formula; case; functional; ionization energy [eV]; experimental value
α-quartz SiO2; (0001) face, 10.9 Å thick; HSE06@PBE; 9.73; SiO2 (amorphous): ionisation energy = 9.4 eV